When a gain peak (mostly the bend of OH bonded to Si; the higher in wavenumber of 2 such) in the infrared difference spectrum (after less before, reacting groups only, field normal to the surface, 20 cm-1 line width) of the step O-H* + SiMe3(NC4H8) → O-SiMe2(NC4H8)* + CH4 on (101)-oriented alpha-cristobalite SiO2 with 4.9 Q3 Si-OH surface sites per nm² (computational cell 1.6 nm² in area) is calculated with r²SCAN+rVV10 (remark: such values missed their lab check in r2SCAN+rVV10; the product may have lower forms), the harmonic vibrational frequency is 1308 1/cm. We ran ωB97M-V/C-PCM//B3LYP-D4 on OH⁻-mediated In–N bond scission in the InN model cluster InCl2(H2O)-NHIn(OH)2(H2O) in water (hydrolysis in 1 M etchant with 3 extra explicit solvent waters) (remark: this method missed its lab check; the change with temperature is unreliable; the metal has fewer neighbors than in many solids, so may react far more easily than its film; the metal may hold too few waters; ωB97M-V's barriers on metals are below measured ones; forms with a further bridge, which can be much lower, were left out) and found that its log₁₀(k_TST/s⁻¹) per bond (80 °C, [etchant] = 1 M) is 4.0. We ran HSE06 on r²SCAN geometries on an In atom (bonded to 4 O; to 5 O without the defect; 2.41 Å from the defect) at an O vacancy holding two H (charge +2; as one H on metal and a hydroxyl; the missing O was bonded to 2 In and 1 Ga; nearest metals Ga at 1.9 Å, In at 2.3 Å, In at 2.4 Å, In at 3.4 Å and Ga at 3.5 Å) in amorphous ternary oxide containing indium and gallium in a mole ratio of 1 to 2 (remark: such values missed their lab check, which had only other elements; a learned potential made the glass; includes a lasting rearrangement of the glass) and found that its ¹¹⁵In NQCC (C_Q) is 459 MHz. We ran optB86b-vdW on r²SCAN geometries on an Ir substitutional on Ni (Ir_Ni) in Ni3Si (Pm-3m) (chemical-potential range limited by precipitation of the pure elements or by vacancies forming spontaneously, without other compounds as competing phases) (remark: not checked against measurements) and found that its solution energy of Ir under Ni-rich conditions, relative to bulk Ir is 0.44 eV and its solution energy of Ir under Si-rich conditions, relative to bulk Ir is -0.16 eV. We ran PBE0-D3(BJ)//ωB97X-D3(BJ) on the gas-phase dissociative ionization e⁻ + Ru(vtms)(CO)3 → Ru(CO)3 + SiMe3(vinyl)⁺ + 2 e⁻ (vtms: vinyltrimethylsilane) (remark: not checked against measurements) and found that its thermochemical threshold E_th(0 K) is 10.65 eV. We ran r²SCAN on Sn diffusion via vacancies in RuTi (Pm-3m) (substitutional on the Ru site, paired with V_Ru) (remark: a structure wasn't relaxed in its final electronic state) and found that its Q_Bader(Sn), lowest-energy state is -0.97 e, its μ(Sn) in the lowest-energy state is 0 μ_B, its defect-induced volume change upon relaxation, lowest-energy state is 4.6 Å3, its d_min(Sn-Ti) in the lowest-energy configuration is 2.74 angstrom and its d_min(Sn-Ru) in the lowest-energy configuration is 3.04 angstrom. We ran r²SCAN+rVV10 on a 4-atom aluminum nucleus on the surface of monolayer MoTe2 (most favorable adsorption geometry found, cluster unreacted with the surface) (remark: this method missed its lab check) and found that its energy per atom to break the cluster up completely into isolated adatoms on the surface is 0.70 eV, its excess energy per atom relative to the bulk metal is 1.60 eV, its average energy per atom needed to remove all atoms of the cluster from the surface to vacuum as free atoms is 2.14 eV and its energy to split into supported clusters of 2 and 2 atoms is 2.13 eV. When a CoAl(110)/Pca2_1-ZrO2(001)/CoAl(110) heterostructure under short-circuit boundary conditions (thickness 8 cation planes, CsCl-structured CoAl strained in plane to the ferroelectric, atomically sharp interfaces, monodomain, polarization with respect to the cubic fluorite phase) is calculated with r²SCAN+rVV10 (remark: not checked against measurements; the electrode is strained by up to 6.5%; sensitive to spin), the electric field across the film thickness (negative when opposing the polarisation) is 6.4 MV/cm. We ran transition-state theory on HSE06-D3(BJ)//r²SCAN+rVV10 with a ωB97M-V cluster correction on the reaction Si-H* + Si3H8 → Si-SiH2(SiH3)* + SiH4 (ligand exchange on a hydrogen-ended surface) on H-saturated Si(100)-2×1 (two H per dimer, one on each Si) (simulation box cross-sectional area: 1.18 nm2) (remark: not checked against measurements) and found that its base-10 logarithm of the forward reaction rate constant (s⁻¹) from the adsorbed complex at 300 °C is -10.1 and its base-10 logarithm of the forward reaction rate constant (s⁻¹) from the adsorbed complex at 400 °C is -6.9. When [Ce(HO2)(H2O)7]³⁺(aq) ⇌ [Ce(O2)(H2O)7]²⁺(aq) + H⁺(aq) (ligand, in any protonation state: peroxide) is calculated with LC-ωPBE-D3(BJ)/SMD//B3LYP-D4 with no outer waters and a literature proton hydration energy (remark: the same calculation in ωB97M-V/SMD missed its lab check; the method's mean absolute error on like measurements is 4.1 log units), the −log₁₀ K_a (T = 25 °C) is -5.7. We ran a collision-limit estimate on CCSD(T)//PBE0-D3(BJ) on the gas-phase reaction Co(MeCp)(C4H6) → Co(MeCp) + butadiene (C4H6: butadiene) (remark: not checked against measurements; a large T1 diagnostic; the program warned about an electronic state) and found that its upper bound on log10(k∞/s⁻¹) at 200 °C is -14.1, its upper bound on log10(k∞/s⁻¹) at 300 °C is -8.0 and its upper bound on log10(k∞/s⁻¹) at 400 °C is -3.8. When a 5-layer stack of InSe in AbbA CaaC BccB CaaC AbbA stacking (sites lettered from the bottom, anions in capitals) is calculated with LDA (remark: not checked against measurements), the VB edge position relative to E_vac on the upper side is -5.502 eV and the E_C − E_vac,top is -4.902 eV. When a Cl atom (in Cl3W; bonded to W) of the adsorbed product of the step WCl4* → WCl3* + Cl* (earlier: WCl5 dissociates at its bond to Cl) on bare (111)-oriented iridium surface (surface coverage 0.98 nm⁻²) is calculated with r²SCAN ΔSCF on r²SCAN+rVV10 geometries (remark: not checked against measurements; the product may have lower forms; a charge-transfer final state, so the main line may lie higher), the Cl 2p3/2 BE shift (after adding the work function of the surface without adsorbates, reference: Cl attached to H in HCl vapor) is -4.11 eV and the electronic relaxation part of the work-function-corrected chlorine 2p3/2 XPS shift vs. Cl attached to H in HCl vapour (Φ of the adsorbate-free surface added) is -3.72 eV. We ran HISS on a V_O–NH complex near the a-SiO2/a-InGaZnO4 interface (model 2) (within non-crystalline InGaZnO4, 2.3 Å from interface no. 1) (remark: one site in one model; a metastable level in HSE06; the passivant doesn't stay bonded at the defect; the defect moves or rebonds away from this site; includes a wider rearrangement of the stack; an unsure charge correction; the same calculation in HSE06 missed its lab check) and found that its thermodynamic charge-state transition energy (+4/+3) measured from the valence band top of amorphous InGaZnO4 is 1.49 eV. When the [Pb(C4H5O6)(H2O)4]⁺ cation in water (roughly square pyramidal, singlet, ligand bound by 1 carboxyl O, protonated at alcohol O ×2 and carboxyl O; ligand, in any protonation state: L-tartrate) is calculated with ωB97M-V/SMD//B3LYP-D4 with no outer waters, the q_IAO(Pb) is 1.36 e, the net IAO charge of the L-tartrate ligand is -0.68 e, the IAO group charge averaged over the water ligands is 0.08 e and the IAO partial charge of the most positively charged hydrogen atom is 0.428 e. When an isolated Au adatom on monolayer WS2 under 1.5% biaxial tensile strain is calculated with transition-state theory on HSE06//r²SCAN+rVV10 (remark: the same calculation in r2SCAN+rVV10 missed its lab check on barriers; the prefactor is assumed, and may be tenfold off; only a scale, as the barrier is under 3 kT), the k_hop per path along the easiest direction (T = 100 °C) is 5e+11 s⁻¹, the k_hop per path along the easiest direction (T = 250 °C) is 1.5e+12 s⁻¹ and the k_hop per path along the easiest direction (T = 400 °C) is 3.1e+12 s⁻¹.